With r²SCAN, we obtain for Ga on Si's site next to interstitial C in diamond cubic Si (space group Fd-3m) (net spin 1 μB at charge 0 and 0 μB at charge -1, in a metastable form at charge 0) (remark: such energies were too low in their lab check) a vertical photoluminescence energy for electron capture at charge 0 of 0.23 eV, a vertical electron photoionization energy of the defect in charge state -1 of 0.40 eV, a vertical emission energy for radiative hole capture at charge state -1 of 0.37 eV and a vertical optical ionization energy, hole to the valence band, initial charge state 0 of 0.54 eV.
Calculations on scission of surface-bound RuO₃(OH) into surface-bound RuO₃ and OH on Ru(0001) with r2SCAN+rVV10//rev-vdW-DF2 (remark: this method puts whole depositions too far uphill) yield a surface reaction energy ΔE, each adsorbate in its own cell of -0.37 eV.
Calculations on the band of the O-H stretch of hydrogen-bonded OH bonded to Hf and Si (one mode per cell) at the reacting site before the step O-HfCl3* + H2S → O-HfCl2(SH)* + HCl (earlier: HfCl4 binds at O-H and loses Cl as HCl) on α-cristobalite SiO₂(101) slab bearing 4.9 single silanols (≡Si-OH) per square nanometer of surface (1.6 nm² cell) with GGA-PBEsol (remark: not checked against measurements; rough, from few k-points) yield a per-cell infrared absorption intensity summed over x and y in the surface plane of 920 km/mol.
With r2SCAN-D4/SMD//B3LYP-D4, we obtain for the oxidation of GeH(SiH₃)(OH)–SiH₃ (SiGe model cluster) at the Ge–Si bond by CH3COOOH(aq) (3 further explicit waters, etchant at 1 mol/L, multistep oxidation) (remark: this method missed its lab check; ωB97M-V's barriers for Ge and SiGe are far above those from measured etch rates) an effective activation Gibbs energy at 25 °C (maximum rise above the lowest preceding minimum, reactants included) of 67.5 kJ/mol and a per-bond log10 TST rate (rate in s⁻¹) for 1 M etchant at T = 25 °C of 1.0.